Computed values

Task: estimate the DFT (r2SCAN) result for the (100) tetragonal ThAgPO surface [P4/nmm] (4.0 Å film).
Answer: surface energy per unit area 1.17 J/m²

Q: What does DFT-PBEsol give for N substituting for O (site 6 of 6) in HfWO5 [Pmm2] (5% N)?
A: The net magnetic moment of the simulation cell (spin only) is 1.008 Bohr magnetons and the largest on-site spin moment is 0.518 Bohr magnetons.